Calculated properties

Cu2Ti3O8 [C2/m, No. 12] was studied in SevenNet-l3i5 (machine-learned potential), where its B0 equals 114 GPa.

Ca3Cd2As4 [C2/m, No. 12] was studied in r2SCAN, where its B0 equals 50 GPa.

Na2MgZrSeS3 [C2/m, No. 12] (C2/m site ordering, fraction of unlike pairs = 50%) was studied in PET-OMAD-S (machine-learned potential), where its B0 equals 49 GPa.

Within PBEsol, Sr4In6O12S [I-43m] is found to have a B0 of 66 GPa.

Y3Ga2SiGe [Cm, No. 8] was studied in PET-OMAD-S (machine-learned potential), where its B0 equals 79 GPa.

Within r2SCAN, BiAlO3 [P21/m, No. 11] is found to have a B0 of 78 GPa.

ScIn2Ga2N5 [R3m] was studied in PET-OMat-S (machine-learned potential), where its B0 equals 135 GPa.

Within MACE-MPA-0+D3(BJ) (machine-learned potential), SrCa2Al4O9 [R32, No. 155] is found to have a B0 of 162 GPa.

Within PET-OMat-S+D3(BJ) (machine-learned potential), ordered InSe0.5S0.5 [R3m, No. 160] is found to have a B0 of 28 GPa.

cubic silver tantalate (using the KTaO3 cell parameters) was studied in LDA, where its B0 equals 215 GPa.

Within r2SCAN, Sr3NiO [Pm-3m, No. 221] is found to have a B0 of 45 GPa.

Within HSE06, YZn4Ga2 [Cmmm, No. 65] (external pressure of 5 GPa) is found to have a B0 of 98 GPa.

Within PET-OMat-S (machine-learned potential), PtPdIn4 [P4/mmm, No. 123] is found to have a B0 of 75 GPa.

HfWCSi [R3m, No. 160] was studied in MACE-MPA-0 (machine-learned potential), where its B0 equals 140 GPa.

LaIr3Ni2 [P6/mmm] was studied in PBEsol, where its B0 equals 221 GPa.

Within SevenNet-0 (machine-learned potential), LiAlSe2 [R3m] is found to have a B0 of 32 GPa.